Calculated properties

Q: What does DFT-HSE06 give for CdCl₆Si (space group R3̄)?
A: The cell volume per atom is 22.7 Å3/atom.

Q: What does DFT-PBEsol give for Mg₂Se₃TeZn₂ (space group P3m1)?
A: The C33 is 95.90 GPa, the C44 is 13.77 GPa, the polycrystalline Poisson's ratio ν (Hill average) is 0.342, the longitudinal wave speed cL in a polycrystal is 4.121 km s⁻¹, the polycrystalline shear wave velocity is 2.020 km s⁻¹ and the θD^el is 229.0 K.

Task: estimate the DFT-PBEsol result for ScTe₂ (space group Immm) (+1.5% [010] uniaxial strain, lateral dimensions fixed).
Answer: theoretical Eg 0.00 eV

Q: What does HLE17 give for BiCsInK (space group R3m)?
A: The directionally averaged hole effective mass (harmonic mean) is 0.796 m0.

Task: estimate the DFT-PBEsol result for Co₂FeMnNi₄ (space group Pmm2) ((001) in-plane biaxial strain of -4.5%, no out-of-plane cell relaxation).
Answer: electronic density of states near the Fermi level (within about 0.2 eV) 1.114 states/eV per atom, DOS spin polarization near EF 13.92 %, maximum local spin moment 2.573 Bohr magnetons, strain energy 69.13 meV per atom and ⟨σ∥⟩ (tension positive) -25.76 GPa

Task: estimate the DFT-PBEsol result for In4GaAs4P (space group R3m).
Answer: E_f -0.18 eV per atom

Task: estimate the DFT-r2SCAN result for Cd₂OSe (space group I4̄2d) (at 2 GPa).
Answer: theoretical Eg 0.32 eV

Task: estimate the PET-OMat-S (machine-learned potential) result for BrClILa (space group P1̄).
Answer: cell volume per atom 32.9 Å3/atom

Task: estimate the WC result for AlAsGaP (space group Pmm2) (biaxial ε∥ = -1%, (001) plane).
Answer: theoretical Eg 1.02 eV

Q: What does DFT-r2SCAN give for AlBCu₂O₄ (space group I4̄)?
A: The E_f is -1.91 eV per atom.

Task: estimate the HSEsol result for a nanosheet of Br₃In (remark: doubtful).
Answer: directionally averaged hole effective mass (harmonic mean) 0.916 m0

Task: estimate the DFT-r2SCAN result for Br₄PbTl₂ (space group C2/m).
Answer: theoretical lowest direct band-gap energy E_dir 2.463 eV

Task: estimate the N12 result for Hg₄MgS₅ (space group P3m1) (remark: doubtful: it includes the strain energy of another functional's geometry).
Answer: E_f -0.31 eV per atom

Task: estimate the r2SCAN+D3(BJ) result for C₇H₆ClNO₂ (space group P1̄) (at 4.5 GPa).
Answer: directionally averaged hole effective mass (harmonic mean) 3.721 m0

Task: estimate the rev-vdW-DF2 result for MoSn4S10 (space group P-3m1).
Answer: electronic density of states near the Fermi level (within about 0.4 eV) 0.195 states/eV per atom

Q: What does WC give for Al₂Co₃Fe (space group P4/mmm) (ε_[001] = +0.5%, uniaxial)?
A: The stress along the uniaxial loading direction (positive for tension) is 0.947 GPa.